Simulation summary

- CuPt-ordered InP₀.₅As₀.₅: SCAN calculated E_g^dir 0.374 eV
- GaN (space group P6₃/mmc), at 10 GPa: GW (G₀W₀@PBE) calculated E_g^dir 2.914 eV [measured: GaN (P63mc) at ambient pressure: band gap 3.4 eV (bulk)]
- B2 RbI, -1% biaxial strain in the (001) plane: HSE06@PBE calculated E_g^dir 4.781 eV [measured: unstrained RbI (rocksalt, Fm-3m): band gap 6.1 eV]
- ordered W₀.₇₅Mo₀.₂₅Se₂ (space group P6̄m2), +0.75% uniaxial strain along [1-100]: rev-vdW-DF2 calculated E_g^dir 1.216 eV